DFT results

1. Ta6MoRh (Cmmm): DFT-PBEsol K_0 230 GPa
2. TiSiC2 (R3m): PET-OMAD-S (machine-learned potential) C44 35.55 GPa, Poisson's ratio (Voigt–Reuss–Hill average) 0.329, longitudinal wave velocity of the polycrystalline aggregate 8.739 km/s, polycrystalline shear wave velocity 4.417 km/s, θ_D^el 650.5 K
3. TaV3C4 (Pm-3m): r2SCAN-L E_f -0.55 eV/atom
4. ZrPtGe2 (P4/nmm): DFT-HSE06 density of states N(E) averaged over approximately E_F ± 0.2 eV 0.409 states/eV per atom
5. SrPdO3 (P6322): DFT-HSE06 (remark: doubtful) effective mass of electrons 2.02 m_0
6. SiBr3 (hexabromodisilane) (R-3), 4 GPa: HSE06+D3 lowest zone-center optical phonon frequency (negative if imaginary) 40.33 cm⁻¹
7. W2Ru3Al3 (P-6m2): DFT-PBEsol C44 49.55 GPa, Poisson's ratio (Voigt–Reuss–Hill average) 0.359, longitudinal wave velocity of the polycrystalline aggregate 5.486 km/s, polycrystalline shear wave velocity 2.574 km/s, θ_D^el 355.6 K
8. GaAl4As5 (I-4m2): GFN1-xTB (tight binding) lowest zone-center optical phonon frequency (negative if imaginary) 51.75 cm⁻¹